{"compound": "clean NiAl(110)", "system": "surface Ni atom (bonded to 6 Al and 4 Ni, and to 2 C of the adsorbate; level with the adsorbate-free surface's top heavy atom) beside intact adsorbed hexafluoroacetylacetone (enol), 1.08 nm⁻² coverage", "method": "RPBE ΔSCF on r²SCAN+rVV10 geometries", "remark": "its lab check passed, but had no case like this", "Ni 2p3/2 binding energy (referenced to the Fermi level, calibrated to one measured line) [eV]": 853.22, "E_B(Ni 2p3/2) − E_B(substrate Ni 2p3/2) [eV]": 0.35}
{"compound": "pristine (010) facet of Pnma NiSi (smallest lattice constant b)", "system": "surface Ni atom (bonded to H and 4 Si, and to Si of the adsorbate; 0.2 Å above the adsorbate-free surface's top heavy atom) beside intact adsorbed SiH3, 0.89 nm⁻² coverage", "method": "PBEsol ΔSCF on r²SCAN+rVV10 geometries", "remark": "its lab check passed, but had no case like this; the thin slab distorts; the surface is metastable, as it has a lower form; its calibration, in a metal, may not carry over; at best metastable, as a reacted form is lower", "Ni 2p3/2 binding energy (referenced to the Fermi level, calibrated to one measured line) [eV]": 853.17}